1. Cs2MoOBr5 (space group I4mm): GGA-PBEsol m_e* 1.32 m₀